crystal	symmetry	system	functional	result
orthorhombic Al2TaSc	Pmn2_1	-1% biaxial strain in the (001) plane	DFT-PBEsol	lattice parameter along the a axis 3.731 Å; lattice constant b 7.386 Å; unit-cell parameter c 5.270 Å; ρ_calc 6.399 g/cc; mean NN distance 2.624 Å; shortest bond length from Ta to its first coordination sphere 2.669 Å
monoclinic Ga5P2As2Sb	Cm	-4.5% biaxial strain in the (001) plane, other dimensions held	HSE06@PBE	theoretical minimum direct energy gap 1.509 eV
tetragonal Sn3Se2Te	I4/mmm	-	PET-MAD-S 1.6 (machine-learned potential)	cell volume per atom 29.2 Å3/atom
monoclinic Zn2Hg3BeSe6	Cm	-	DFT-PBEsol	cell volume per atom 24.6 Å3/atom